{"compound": "Ru(CO)5 on O/Ru(0001) at an O precoverage of 5.0 atoms/nm²", "system": "supercell area of 1.59 nm²", "method": "rev-vdW-DF2", "remark": "a ligand is bound by another atom than usual; an adsorbed state may be short-lived", "shortest Ru-Ru bond length at the adsorbate/surface interface [Å]": 2.71, "minimum adsorbate–surface C–Ru distance [Å]": 1.88, "minimum adsorbate–surface O–Ru distance [Å]": 2.21, "longest ruthenium-oxygen bond length in the adsorbate [Å]": 2.38, "longest carbon-oxygen bond length in the adsorbate [Å]": 1.24, "longest ruthenium-carbon bond length in the adsorbate [Å]": 2.00}